Computed values

α-cristobalite SiO2(101) with 4.9 single silanols per nm², loss peak (mostly the O-H stretch of hydrogen-bonded OH bonded to Si; the lower in wavenumber of 2 such) in the infrared difference spectrum (after less before, reacting groups only, field normal to the surface, 20 cm-1 line width) of the step Hf-O-H* + ZnEt2 → Hf-O-ZnEt* + C2H6 (earlier: HfCl4 binds at O-H and loses Cl as HCl, then H2O replaces the grafted group's Cl with OH, releasing HCl (three times)), 1.6 nm² cell; r2SCAN+rVV10 (remark: such values missed their lab check in r2SCAN+rVV10; the product may have lower forms); harmonic wavenumber: 3331 cm-1